DFT results

formula  symmetry  method  reflectance at a wavelength of 450 nm [%]  reflectance at a wavelength of 550 nm [%]  reflectance at a wavelength of 633 nm [%]  reflectance at a wavelength of 650 nm [%]
Pd5AuBi  P4/mmm  r2SCAN  57  58  63  64